First-principles data

- 2H-CuAlO2 (P63/mmc), Mn substituting for Al, 1 in 8: DD-r2SCANH (remark: doubtful: the run may have ended in a false, metastable or unconverged electronic or spin state) computed largest energy gap near the Fermi level 1.692 eV, computed energy gap between occupied and unoccupied states 1.692 eV
- Cs$_{4}$Au$_{2}$AsBi (Amm2, No. 38), Sb$_\text{Bi}$ center, substituted fraction x = 1/4: r2SCAN+D3(BJ)-ATM (remark: doubtful: it includes the strain energy of another functional's geometry) substitution energy -0.36 eV
- Sc$_{2}$NbZn (P4/mmm, No. 123): r2SCAN+SOC formation energy from the elements -0.12 eV atom⁻¹
- Au4Cu5Zn, (100) film, about 13 Å thick (on the ordered crystal's own axes): r²SCAN (remark: doubtful) DOS near E$_{F}$ (about ±0.2 eV) 0.280 states/eV per atom
- CoAuSn$_{4}$ (P4/mmm, No. 123): r²SCAN mean atomic volume 22.1 Å^3/atom
- YTi$_{2}$Rh$_{2}$ (I4/mmm, No. 139), H$_\text{i}$ (q = 0) center, 25-atom supercell: optB88-vdW DOS near E$_{F}$ (about ±0.4 eV) 0.868 states/eV per atom
- HoAu$_{2}$Si$_{2}$ (I4/mmm, No. 139), (100) face, d$_{slab}$ = 4.2 Å: GGA-PBEsol DOS near E$_{F}$ (about ±0.2 eV) 1.811 states/eV per atom, degree of spin polarisation around E$_{F}$ -75.63 %, max. atomic spin moment m$_{s}$ 3.480 μ_B
- BaPt2As2 (I4/mmm): vdW-DF3-opt2 (remark: doubtful: it includes the strain energy of another functional's geometry) formation energy from the elements -0.76 eV atom⁻¹